DFT results

DFT-PBEsol gives Sn6Te4Se (C2) a calculated band gap of 0.0 eV.

DFT-PBEsol predicts that Pd6BBi2 (Fm-3m) has a lowest optical phonon at the zone centre (negative if imaginary) of 55.14 cm⁻¹.

r2SCAN+D3(BJ) gives Au2AlGaS4 (I222) an energy of formation of -0.7 eV per atom.

BEEF-vdW gives orthorhombic Co6Pd2FeNi (Amm2) a net moment of 1.4 μB per atom.